When W3C (Pnma) (cell parameters taken from Cr3C) is calculated with r²SCAN, the elastic-constant Debye temperature TD is 593.7 K.
We ran AM05 on InBi2Se4 (Pbam) (on the lattice of InBi2S4) and found that its electronic DOS in a window of about ±0.4 eV centered on the Fermi energy is 0.364 states/eV per atom.
When NiPd5Ge4 (Pm) (+0.75% [100] uniaxial strain) is calculated with r²SCAN, the largest Pd–ligand distance in the first coordination shell is 3.214 Å and the ⟨ε⊥⟩ is -0.357 %.
When K2Ba2SbBi (P4mm) is calculated with PBEsol, the calculated band-gap energy is 0.58 eV.
We ran PBEsol on Zn4CoMn5 (P4/mmm) and found that its electronic DOS in a window of about ±0.2 eV centered on the Fermi energy is 0.447 states/eV per atom, its electron spin polarization in an energy window around EF is -27.60 %, its isotropic shear modulus μ (Hill approximation) is 69.41 GPa, its isotropic Young's modulus in the Voigt–Reuss–Hill (VRH) scheme is 180.0 GPa, its single-crystal elastic constant C11 is 196.2 GPa and its single-crystal elastic constant C12 is 124.5 GPa.
We ran PBEsol on CuCo3CaB (P6/mmm) and found that its a is 4.992 Å, its c lattice constant is 6.802 Å, its theoretical density is 6.588 g/cm³, its mean nearest-neighbour distance is 2.226 Å, its shortest bond length from Ca to its first coordination sphere is 2.857 Å and its largest Ca–ligand distance in the first coordination shell is 3.401 Å.
When Ga2AlN2P (P3m1) is calculated with MACE-MPA-0 (machine-learned potential), the volume per atom is 13.9 Å³/atom.
When Zn2Si2P3Sb (C2) (cell parameters taken from Zn2Si2P3As) is calculated with r2SCAN+D3(BJ)+SOC, the effective mass of electrons is 0.31 m₀.